First-principles data

## (100) Fe₇Mn surface (space group I4/mmm, tetragonal), d_slab = 7.9 Å
DFT (r2SCAN) results
remark: doubtful
surface formation energy: 2.38 J m-2

## zinc polonide (space group F4̄3m, cubic), gallium replacing zinc, 1-in-16 replacement
DFT (r2SCAN) results
remark: doubtful: the k-mesh, or the interpolation on it, may be too coarse
avg. dopant–NN distance (4 neighbors): 2.780 angstrom

## LaZnSbS (space group R-3m)
hybrid DFT (HSE06) results
theoretical largest eigenvalue gap in the neighborhood of the Fermi level: 0.351 eV
theoretical E_LUMO − E_HOMO: 0.351 eV

## Zn₃Mg₂S₅ (space group I4̄m2, tetragonal)
hybrid DFT (HSE06) results
theoretical smallest valence-to-conduction band gap at the same k-point: 3.653 eV